Calculated properties

At the r²SCAN on r²SCAN+rVV10 geometries level, the 180° (010) wall between ferroelectric domains of Pca21 orthorhombic Hf0.125Zr0.875O2 (tetragonal mode changing sign across the wall, no offset between polar layers, locally Pbca, one random occupation of a 168-site cell) (remark: not checked against measurements) shows a domain wall energy of -14 mJ/m².

At the RPA@r²SCAN on r²SCAN+rVV10 geometries level, the 180° (010) wall between ferroelectric domains of Pca21 orthorhombic ZrO2 (with the tetragonal pattern reversed and the polar layers in register, which is locally Pbca) (remark: not checked against measurements; in a short cell, with convergence untested) shows a domain wall energy of -24 mJ/m² and an E_b for whole-wall migration by one step, oxygen staying within its cation tetrahedron of 472.0 mJ/m².